Calculated properties

Within r2SCAN+rVV10, BaBeCl4 (C2/m) is found to have a volume of 26.0 Å³ per atom.
CaTc2Si2 (I4/mmm) was studied in isotropic Eliashberg theory in r2SCAN, where its superconducting temperature by isotropic Eliashberg theory in r2SCAN equals 7.8 K.
Within DFT-r2SCAN, Ba2PbBiO6 (Fm-3m) is found to have a magnetic moment of 0.00 μB per atom.
ScCoSi$_{2}$ (#63) was studied in r2SCAN+rVV10, where its density equals 4.53 g/cm³, its energy above competing phases equals 59 meV/atom, its cohesive energy equals 5.38 eV/atom and its states at Fermi level equals 0.45 per eV per atom.
Within DFT-HSE06, Ca$_{2}$SbI (#141) is found to have a theoretical least direct gap of 1.77 eV.
WAs$_{2}$Te$_{2}$ (#156) was studied in DFT-HSE06, where its theoretical band gap equals 1.09 eV.
KLiBeO$_{2}$ (#15) was studied in DFT-r2SCAN, where its formation energy equals -2.19 eV per atom.
SrPd (Cmcm) was studied in DFT-r2SCAN, where its volume equals 27.1 Å³ per atom.
B3AsSe6 (R-3) was studied in DFT-HSE06, where its theoretical band gap equals 3.29 eV.
Within r2SCAN+rVV10, LiCl$_{3}$·2H$_{2}$O (#10) is found to have a volume of 14.6 Å³ per atom.
Within PBEsol, from the optical spectrum, Hf$_{2}$TaSi$_{2}$ (#127) (wavelength: 633, thickness: 10) is found to have a plasma energy of the free electrons of 3.72 eV.
PrRh2IrB2 (P6/mmm) was studied in r2SCAN+rVV10, where its formation energy equals -0.70 eV per atom.
LaInMo$_{2}$O$_{8}$ (#126) was studied in DFT-r2SCAN, where its density equals 4.94 g/cm³, its energy above competing phases equals 78 meV/atom and its cohesive energy equals 5.76 eV/atom.
Within DFT-r2SCAN, Sr$_{2}$LaSbO$_{6}$ (#14) is found to have a formation energy of -2.85 eV per atom.
Within r2SCAN+D4, NbS$_{2}$Br$_{2}$ (#2) is found to have a theoretical least direct gap of 1.78 eV.
Within phonons alone in PBEsol, at 300 K, HfCo$_{2}$B$_{2}$ (#139) is found to have a mean free path of electrons at 300 K of 12.9 nm.